crystal & space group & theory & energy at which direct absorption first reaches 1 per micrometre [eV] & computed onset energy in excess of the band gap Eg [eV] & energy at which direct absorption first reaches 10 per micrometre [eV] & direct optical absorption coefficient α at λ = 589 nm [per μm] & maximum theoretical PV efficiency for a 0.5-micrometer-thick absorber (direct absorption only) [%] \\
\hline
rhombohedral K3Tl3NiF8 & R-3m, no. 166 & r2SCAN+U shifted to the HSE06 gap & 4.48 & 0.10 & 4.61 & 0.00 & 0.0 \\